DFT results

formula	space group	system	functional	remark	result
an extra Sn atom in organosilicate glass (SiCOH) with one methyl group to each Si	-	mean over cells' lowest sites	HSE06 on r2SCAN geometries	not checked against measurements; the glass is a bond-switching model	(2+/1+) charge transition level above the VBM 2.24 eV; (1+/0) charge transition level above the VBM 3.07 eV
cubic Y2O3	Ia-3	Ca on Y's site next to F on O's site, in its lowest form at each charge	HSEsol	not checked against measurements	acceptor ionization energy (0/1-) 5.44 eV; pressure coefficient of the (0/-1) transition level relative to the valence band maximum 15 meV/GPa; pressure coefficient of the (0/-1) transition level relative to the conduction band, as depth below the CBM 12 meV/GPa
BN (boron nitride)	F-43m, #216	magnesium–silicon complex (Mg_B–Si_B), ground-state structure at each charge state q	DFT-r2SCAN	one charge would lose its carrier to a band; not checked against measurements	(1+/0) charge transition level above the VBM -0.19 eV; pressure coefficient of the (+1/0) transition level relative to the valence band maximum 0 meV/GPa; pressure coefficient of the (+1/0) transition level relative to the conduction band, as depth below the CBM 3 meV/GPa
single Nb atom adsorbed on a suspended 2H-WS2 monolayer	-	-	r2SCAN+rVV10 + spin-orbit coupling	the same atoms are lower as another defect; such values missed their lab check	(1+/0) charge transition level above the VBM 0.67 eV; donor ionization energy (1+/0) 1.04 eV; Fermi-level position of the +1/0 charge-state transition, with the vacuum level as zero -5.05 eV; acceptor ionization energy (0/1-) 2.09 eV; (0/1-) charge transition level below the CBM -0.38 eV; Fermi-level position of the 0/-1 charge-state transition, with the vacuum level as zero -3.63 eV
MgZn3Se4	P-43m	Gd on Zn's site, an ordered alloy	HSE06 + a hydrogenic model with r2SCAN's band mass	the host's gap may be too narrow; this method missed its lab check; 4f levels left out	(1+/0) charge transition level above the VBM 2.61 eV; donor ionization energy (1+/0) 0.03 eV
zinc-blende ZnS	F-43m, #216	sodium–hydrogen complex (Na_Zn–H_i), ground-state structure at each charge state q	DFT-r2SCAN	the pair may not be bound; not checked against measurements	(0/2-) charge transition level above the VBM 2.28 eV; pressure coefficient of the (0/-2) transition level relative to the valence band maximum 1 meV/GPa; pressure coefficient of the (0/-2) transition level relative to the conduction band, as depth below the CBM 57 meV/GPa
ordered AlSb0.125As0.875	F-43m, #216	antimony-site germanium (Ge_Sb), atomically ordered alloy	DFT-HSE06	may be too deep; not checked against measurements	acceptor ionization energy (0/1-) 0.34 eV; (0/1-) charge transition level below the CBM 1.32 eV
cubic gallium monophosphide	-	magnesium–vacancy complex (Mg_Ga–V_Ga), ground-state structure at each charge state q	DFT-r2SCAN	the pair may not be bound; not checked against measurements	(3-/4-) charge transition level above the VBM 1.47 eV; pressure coefficient of the (-3/-4) transition level relative to the valence band maximum 17 meV/GPa; pressure coefficient of the (-3/-4) transition level relative to the conduction band, as depth below the CBM -36 meV/GPa
monoclinic As2Se3	P21/c	Sc on As's site, on the 4e site with 3 Se neighbours at a mean 2.42 Å	DFT-HSE06	less sure for a partly filled d or f shell; a charge may not be stable	(2+/0) charge transition level above the VBM 0.27 eV; (2+/0) charge transition level below the CBM 1.77 eV
Zr-substitutional Fe in freestanding ML 1T-ZrSe2	-	-	r2SCAN+rVV10	a shallow level, mostly set by the cell's size; depends on the cell's size; such values missed their lab check	acceptor ionization energy (0/1-) 0.16 eV; (0/1-) charge transition level below the CBM 0.68 eV; Fermi-level position of the 0/-1 charge-state transition, with the vacuum level as zero -5.83 eV
interstitially incorporated Ir in amorphous Y2O3	-	mean of per-cell minimum-energy sites	r2SCAN+rVV10 on r2SCAN geometries	not checked against measurements; a learned potential made the glass	(3+/2+) charge transition level above the VBM 1.08 eV; (2+/1+) charge transition level above the VBM 1.77 eV; (1+/1-) charge transition level above the VBM 2.86 eV
sapphire (aluminum(III) oxide)	-	yttrium–oxygen complex (Y_Al–O_i), ground-state structure at each charge state q	DFT-r2SCAN	one charge would lose its carrier to a band; not checked against measurements	(2+/1+) charge transition level above the VBM -0.36 eV; pressure coefficient of the (+2/+1) transition level relative to the valence band maximum -15 meV/GPa; pressure coefficient of the (+2/+1) transition level relative to the conduction band, as depth below the CBM 65 meV/GPa
hexagonal La2O3	P-3m1	Co on La's site, net spin 3 μB at charge -1 and 2 μB at charge -2, in a metastable form at charge -2	DD-r2SCAN	it has rearranged away from the named sites	(1-/2-) charge transition level above the VBM 4.84 eV; (1-/2-) charge transition level below the CBM 1.20 eV
α-quartz germanium(IV) oxide	-	missing germanium atom (V_Ge), total magnetization (μB): 0 for q = 0, 1 for q = -1, metastable minimum for q = 0	DD-r2SCAN	it has rearranged away from the named sites; one charge is never the lowest (negative U)	acceptor ionization energy (0/1-) 4.29 eV; (0/1-) charge transition level below the CBM 3.54 eV
InGaZnO4	P2/m	Mg on Zn's site next to N on O's site, with its cations ordered, on the O site with 2 Ga + 2 Zn neighbours at a mean 2.03 Å, net spin 1 μB at charge +2 and 0 μB at charge +1, in a metastable form at charge +2	DFT-r2SCAN	one charge is never the lowest (negative U); the pair isn't bound at some charges; this method missed its lab check	(2+/1+) charge transition level above the VBM 0.03 eV; (2+/1+) charge transition level below the CBM 1.76 eV
zinc-blende gallium monoarsenide	F-43m, #216	sulfur–hydrogen complex (S_As–H_i), total magnetization (μB): 0 for q = +2, 1 for q = +1, metastable minimum for q = +1	DD-r2SCAN	one charge is never the lowest (negative U); the pair isn't bound at some charges	(2+/1+) charge transition level above the VBM 0.87 eV; (2+/1+) charge transition level below the CBM 0.48 eV